Computed values

formula & space group & system & theory & remark & result \\
\hline
otherwise H-covered Si(001)-2×1 with rebonded SB steps & - & reaction SiH3Cl(g) → SiH3* + Cl* (dissociative adsorption) at two neighbouring rebonded atoms at a step's foot (bare Si and bare Si), 4.73 nm² cell & r²SCAN+rVV10 & - & TS distance between the two Si atoms that become bonded 3.04 Å; d(Cl–Si) at the TS (bond formed) 2.36 Å; d(Si–Cl) at the TS (bond cleaved) 2.23 Å; lower bound on the imaginary vibrational wavenumber of the transition state 147 1/cm \\
isolated neutral W–Pb atom pair & - & lowest-lying state found, unrestricted orbitals & scalar-relativistic ωB97M-V & unlike r2SCAN's & net number of unpaired spins at a separation of 1.2 Å 0.00 \\
TiO$_2$(101) (anatase, clean surface) & - & ordered monolayer of the thiol C12H23F3S (R-SH → RS* + H*, R = 12,12,12-trifluorododecyl, H* on a surface anion), packing density 3.45 molecules/nm², 2 per supercell & rev-vdW-DF2 & this kind of calculation missed its lab check; such tilts were far too large; protons moved, so the layer isn't quite the equation's product & average chain tilt angle with respect to the surface normal 49.5 ° \\
La-doped wurtzite Al$_{0.67}$Sc$_{0.33}$N with La on 16.7% of cation sites & - & (0001)-oriented film at -2% biaxial strain, single Al$_{24}$Sc$_{16}$La$_8$N$_{48}$ special quasirandom structure & PBEsol & not checked against measurements & c-axis longitudinal acoustic velocity with piezoelectric stiffening 7.24 km/s \\
pristine Mo(110) & - & reaction MoO2Cl2 → MoO2Cl* + Cl* at a full inhibitor layer of bis(dimethylamino)dimethylsilane (bound by SiMe2(NMe2)2 → SiC6H17N2* + ½ H2; 2.0 per nm²), 1.54 nm² periodic slab, gas held at 10 Pa & transition-state theory on optB88-vdW//r²SCAN+rVV10 & not checked against measurements; from a constrained structure, not a true saddle; the adsorbed precursor is ionized, so this holds only at about one per cell; the inhibitors move aside, over an unknown barrier; the top may be a constrained point on the way into the layer; with estimated vibrations & common logarithm of the net per-site reaction rate in s⁻¹ at 250 °C, competition from other reactions ignored 4.2; common logarithm of the net per-site reaction rate in s⁻¹ at 400 °C, competition from other reactions ignored 4.2; common logarithm of the net per-site reaction rate in s⁻¹ at 550 °C, competition from other reactions ignored 4.1 \\
cubic Cu (copper) & Fm$\bar{3}$m & P in an interstitial position, alternative low-energy site, P coordinated by 7 Cu, 1.56 Å from the nearest ideal Cu position & RPBE on rescaled r²SCAN geometries & not checked against measurements & relative energy (above r2SCAN's most stable site, which has P next to 6 Cu, host Cu displaced off the lattice sites; without zero-point energy) 0.02 eV \\
amorphous Ga-Zn mixed oxide with a molar Ga-to-Zn ratio of 5:1 & - & O atom (bonded to 3 Ga and 1 Zn; 2.80 Å from the defect) at an O vacancy (charge +2; the missing O was bonded to 1 Ga and 2 Zn; nearest metals Ga at 2.3 Å, Zn at 2.9 Å, Ga at 2.9 Å, Zn at 2.9 Å and Ga at 3.3 Å) & r2SCAN & such values missed their lab check; a learned potential made the glass & C_Q(¹⁷O) 3.50 MHz; asymmetry η$_Q$ of the quadrupole coupling tensor 0.59 \\
the gas-phase dissociation TeCl(SMe)⁺ → TeCl + SMe⁺ & - & - & ωB97M-V//ωB97X-D3(BJ) & not checked against measurements & dissociation energy at 0 K 3.02 eV \\
gas-phase dissociation SiHMeCl⁻ → SiMeCl⁻ + H & - & - & ωB97M-V//ωB97X-D3(BJ) & not checked against measurements & dissociation energy at 0 K 3.28 eV \\
aqueous Si(OH)$_3$-CH(SiH$_3$)$_2$ + H$_3$O⁺ acid hydrolysis reaction (Si–C cleavage, cluster model of SiC or SiCO) & - & with 3 extra water molecules treated explicitly, 1 mol L⁻¹ etchant, via a dissociative pathway & ωB97M-V/SMD//B3LYP-D4 & this method missed its lab check; the change with temperature is unreliable; probably too high, as the hydronium must stay beside the bond & overall free-energy barrier ΔG‡ (80 °C, largest climb from the reactants or any earlier minimum) 190.0 kJ/mol; log10 of the per-bond transition state theory rate in s⁻¹ at 80 °C in 1 M etchant -15.2; overall free-energy barrier ΔG‡ (160 °C, largest climb from the reactants or any earlier minimum) 207.0 kJ/mol; log10 of the per-bond transition state theory rate in s⁻¹ at 160 °C in 1 M etchant -12.0 \\
Y-doped wurtzite Al$_{0.83}$Sc$_{0.17}$N with Y on 8.33% of cation sites & - & cell relaxed to zero stress, single Al$_{36}$Sc$_8$Y$_4$N$_{48}$ SQS, all units switched together via the layered hexagonal phase & r²SCAN+rVV10 & not checked against measurements & polarization switching barrier 153.4 meV per formula unit; reaction energy of polarization switching, E$_{final}$ − E$_{initial}$, without dopant rearrangement 4.1 meV per formula unit \\
Al & Fm-3m & cleavage on the (211) plane, cut between atomic planes 0.81 Å apart & r2SCAN & - & rigid decohesion energy at an opening of 1.05 Å 1.187 J/m2; rigid decohesion energy at an opening of 1.4 Å 1.492 J/m2; rigid decohesion energy at an opening of 1.9 Å 1.789 J/m2; rigid decohesion energy at an opening of 2.6 Å 2.031 J/m2; rigid decohesion energy at an opening of 3.6 Å 2.181 J/m2; decohesion energy for complete rigid separation 2.241 J/m2 \\
removal of one iodine atom from an isolated AsI$_2$ molecule to leave AsI & - & - & CCSD(T)//ωB97X-D3(BJ) & not checked against measurements & dissociation energy at 0 K 1.86 eV \\
an extra Al atom in amorphous AlN & - & charge +1, Fermi level at mid-gap, mean over cells' lowest sites & HSE06 on r²SCAN geometries & not checked against measurements; a learned potential made the glass; an electronic state is unsure & solution energy relative to a free Al atom -3.66 eV \\
the aqueous cleavage of the Ge-N bond of Ge(OH)3-NH2 (a cluster model of the oxidised surface of a nitride of Ge) by HCl & - & 3 further explicit waters, etchant at 1 mol/L, its parts already together, associative path & ωB97M-V/SMD//B3LYP-D4 & this method missed its lab check & Gibbs free energy of association of the separated reactants into the reactant complex at 25 °C -29.2 kJ/mol; G$_{rel}$ of the 1st TS (forming Ge–Cl bond, 25 °C, zero at separated reactants) -21.3 kJ/mol; ΔG(INT) vs. separated reactants (adduct, 25 °C) -39.5 kJ/mol; free energy of the second transition state (Ge–N bond breaking) relative to the isolated reactants at 25 °C -8.0 kJ/mol; ΔG(separated reactants → product complex) at 25 °C -49.7 kJ/mol \\
corundum (aluminum oxide) & - & Ba atom occupying an Al lattice site, q = -1, with off-site relaxation of the barium atom & r2SCAN & - & d(Ba–O) for the 3 closest O neighboring Ba or its starting site 2.23 Å; Ba–O stretching force constant for the 3 nearest O atoms among the neighbors of Ba and of its initial site 14.1 eV/Å²; interatomic distance between Ba and the 4th through 6th closest of the oxygen atoms adjacent to it or to its unrelaxed position 2.58 Å; Ba–O stretching force constant for the 4th to 6th nearest O among the neighbors of Ba and of its initial site 3.3 eV/Å² \\
Ge-O bond breaking by F⁻(aq) in GeO$_2$ modeled as a Ge(OH)$_3$-OGe(OH)$_3$ cluster & - & plus 3 explicit H2O, etchant conc. 1 M, proceeding associatively & LC-ωPBE-D3(BJ)/SMD//B3LYP-D4 & this method missed its lab check; the change with temperature is unreliable & log10 of the per-bond transition state theory rate in s⁻¹ at 80 °C in 1 M etchant 1.6 \\
gas-phase reaction Zr(OEt)4 + H2O → Zr(OH)(OEt)3 + EtOH & - & - & ωB97M(2)//PBE0-D3(BJ) & not checked against measurements; the saddle lies below the separated products; the reactants first form a complex; the barrier from the reactants' complex may be much higher & one-step activation enthalpy at 298 K relative to the separated reactants -8.7 kJ/mol \\
Sb substituting for Si at the coincidence interface of B20 CoSi(001) with Ta-terminated WC-type TaN(0001) & - & interfacial solute density of one atom per 1.54 nm², 8:21 surface cells in coincidence at 0°, TaN side strained by -0.5% and -1.5% & PBEsol & the same calculation in r2SCAN missed its lab check; an idealized interface, with no sites tried inside the TaN; the interface was relaxed in a higher electronic state; the conductor would break within itself first & Rice-Wang ΔW$_{sep}$ per solute, solute retained on the cleaved CoSi surface (< 0 embrittling) -1.70 eV \\
gas-phase ion-pair formation e⁻ + AlMe2(SiH3) → AlMe2⁺ + SiH3⁻ + e⁻ & - & - & r²SCAN-D4//ωB97X-D3(BJ) & not checked against measurements & 0 K thermochemical threshold energy 7.79 eV \\
a (110) superlattice of rock-salt MgO and CaO & - & 3 and 1 cation planes in turn, stress-free, space group Pmmm, pseudocubic axes a ≤ b & r²SCAN+rVV10 & this method missed its lab check & soft-mode frequency ω$_s$ in the a direction 158 1/cm; ω$_{soft}$ (E ∥ b) 158 1/cm; c-axis soft-mode frequency 239 1/cm; soft-mode fraction of the ionic dielectric tensor component ε$_{ion}$,aa 0.39; soft-mode share of the b-axis lattice permittivity 0.39; relative contribution of the soft mode to the lattice dielectric constant along c 0.85 \\
silicon–carbon bond cleavage by HF under aqueous conditions for SiC or SiCO modeled as the cluster Si(OH)F$_2$-CH$_2$SiH$_3$ & - & plus 3 explicit H2O, etchant conc. 1 M, proceeding associatively & ωB97M-V/C-PCM//B3LYP-D4 & this method missed its lab check & Gibbs free energy of association of the separated reactants into the reactant complex at 25 °C 24.7 kJ/mol; first transition-state Gibbs energy referenced to infinitely separated reactants (silicon–fluorine bond formation and 2 hydrogen transfers, 25 °C) 50.7 kJ/mol; ΔG(INT) vs. separated reactants (adduct, 25 °C) 27.0 kJ/mol; relative free energy of TS2 at 25 °C (Si-C cleavage and H transfer, separated reactants taken as zero) 152.9 kJ/mol; ΔG(separated reactants → product complex) at 25 °C -42.6 kJ/mol \\
cubic ordered InAs$_{0.25}$P$_{0.75}$ & P$\bar{4}$3m & Cl atom occupying a P lattice site, alloy with ordered site occupancies & DD-RSH-CAM & - & (2+/0) charge transition level above the VBM 1.06 eV; (2+/0) charge transition level below the CBM 0.12 eV \\
WSe$_2$ (2H polytype, P63/mmc) containing 6.7×10²⁰ As atoms per cm³ on 2.08% of its Se lattice sites & - & bulk layered material, ordered neutral dopants, lattice constants fixed at pristine r2SCAN+rVV10 values, SOC neglected & LAK on r²SCAN+rVV10 geometries & not checked against measurements & valence-band shift ΔE$_v$ relative to the undoped crystal, aligned at the host cores 0.085 eV; VBM spectral weight 95 %; proportion of the VBM wavefunction residing on As 2.8 %; E$_C$(doped) − E$_C$(undoped) with the host cores aligned 0.030 eV; spectral weight P$_{Km}$(k) of the conduction band edge state 98 %; As contribution to the conduction band minimum 0.2 % \\